Calculated properties

DFT-PBEsol predicts that In5N2As3 (Imm2, #44) has a heat of formation of 0.01 eV/atom.